Task: estimate the r²SCAN+rVV10 result for ScAlCO in No. 166.
Answer: formation energy -1.8 eV/atom

Q: What does r²SCAN give for TbPd2P2 in I4/mmm?
A: The formation energy is -1.0 eV/atom.

Q: What does r²SCAN give for the titanium tantalum gallium carbide Ti4Ta2Ga2C5 in No. 164?
A: The formation energy is -0.8 eV/atom.

Q: What does r²SCAN give for the rubidium vanadium oxide Rb3VO4 in No. 11?
A: The formation energy is -2.3 eV/atom.